[rev-vdW-DF2//r2SCAN+rVV10] SiMe3(NHSiMe3) adsorbed on bare GaN(10-10), coverage 0.55 per nm², reacted: split into Si2C5H16N (on Ga and N) and CH3 (on Ga), 1 Si-C bond opened (remark: not checked against measurements; other products may be lower): E_ads for reactive adsorption from the gas phase (negative if exothermic) = -3.16 eV
[r2SCAN+rVV10] Hf(NEtMe)4 adsorbed on hydroxylated monoclinic HfO2(-111), with 2.3 terminal OH, 2.3 bridging OH and 2.3 H2O per nm², coverage 0.76 per nm², reacted: HfC12H33N4 (with H from the surface, on Hf and O) (remark: not checked against measurements; other products may be lower): E_ads for reactive adsorption from the gas phase (negative if exothermic) = -2.60 eV
[r2SCAN+rVV10] CF2 on AlN(0001) with 75% of top Al sites capped by OH and 25% by H2O, coverage 1.00 per nm², reacted: CHF2 (with H from the surface, on O) (remark: not checked against measurements; the slab has an unscreened polarization field; the surface is metastable, as it has a lower form; other products may be lower): E_ads for reactive adsorption from the gas phase (negative if exothermic) = -3.16 eV
[RPBE-D3//r2SCAN+rVV10] NF3 adsorption on OH- and H-covered Ge(100)-2×1, one OH and one H per dimer, all OH on the same side of the row, coverage 0.78 per nm², reacted: split into NF2 (on Ge) and F (on Ge), 1 F-N bond opened (remark: not checked against measurements; other products may be lower): E_ads for reactive adsorption from the gas phase (negative if exothermic) = -1.93 eV